{"formula": "GaB2N2P", "sg": "I-4m2", "case": "+2.4% biaxial strain in the (001) plane", "xc": "DFT-PBEsol", "E_strain [meV per atom]": 12.77, "average in-plane normal stress (+ tensile, − compressive) [GPa]": 8.807}
{"formula": "tetragonal LaSi2", "sg": "I41/amd", "case": "keeping the YSi2 lattice", "xc": "DFT-PBEsol", "mean nearest-neighbour distance [Å]": 2.552, "average La-site bond length (12 nearest neighbors) [Å]": 3.061}